At the r²SCAN level, Ag1 Cu4 In3 Pd2 Sn2 [Cm, monoclinic] (remark: doubtful: a label or description may not fit the structure that was computed) shows an energy relative to the composition-weighted average of Cu4Ag3In3Sn2 and Cu4Pd3In3Sn2 in their R3m forms of -6.656 meV/atom.